formula & symmetry & case & theory & calculated energy of the lowest unoccupied state relative to the highest occupied state [eV] \\
\hline
chalcopyrite ZnSnAs2 & I-42d & Pb substituting for Zn, 1 in 8 & LDA+U & 0.000 \\
orthorhombic Pb$_{4}$SnS$_{3}$Se$_{2}$ & Imm2 & - & LDA & 0.046 \\
rhombohedral Zn$_{7}$S$_{4}$Te$_{3}$ & R3m & substitutional iodine impurity at the tellurium site (site 1 of 3), 1 in every 9 substituted & HSE06 & 0.000 \\
trigonal In$_{2}$Ga$_{6}$As$_{5}$Sb$_{3}$ & P3m1 & substitutional sulfur impurity at the arsenic site (site 3 of 5), 1 in every 15 substituted & HSE06 & 0.000 \\